First-principles data

LAK on r2SCAN geometries gives a Ga atom (bonded to 4 O at 1.80 to 1.83 Å) in amorphous Ga2O3 (defect-free, quenched sample 7) (remark: such values missed their lab check; a learned potential made the glass) a quadrupole coupling C_Q of ⁷¹Ga of 13.4 MHz.
LAK on r2SCAN geometries predicts that a Ga atom (bonded to 4 O; to 5 O without the defect; 2.24 Å from the defect) at an O vacancy (charge +2; the missing O was bonded to 3 Ga; nearest metals Ga at 2.2 Å, Ga at 2.3 Å, Ga at 2.3 Å, Ga at 3.4 Å and In at 3.4 Å) in amorphous InGaO_x (In/Ga = 1/5) (remark: such values missed their lab check; a learned potential made the glass) has a quadrupole coupling C_Q of ⁷¹Ga of 17.2 MHz.
LAK on r2SCAN geometries gives a Ga atom (bonded to 4 O; 3.74 Å from the defect) at an O vacancy (charge +2; the missing O was bonded to 2 Ga and 1 Zn; nearest metals Ga at 1.9 Å, Ga at 2.0 Å, Zn at 2.0 Å, Zn at 3.2 Å and Ga at 3.3 Å) in amorphous GaZnO_x (Ga/Zn = 2/1) (remark: such values missed their lab check; a learned potential made the glass; includes a lasting rearrangement of the glass) a quadrupole coupling C_Q of ⁷¹Ga of 12.1 MHz.
LAK on r2SCAN geometries predicts that a Ga atom (bonded to 5 O; 3.32 Å from the defect) at interstitial H (charge -1; as H on metal; nearest metals Ga at 1.5 Å, Ga at 2.5 Å, Ga at 2.8 Å, Ga at 2.9 Å and Ga at 2.9 Å) in amorphous GaZnO_x (Ga/Zn = 5/1) (remark: such values missed their lab check; a learned potential made the glass; usually not the lowest form at this charge; includes a lasting rearrangement of the glass) has a quadrupole coupling C_Q of ⁷¹Ga of -23.2 MHz.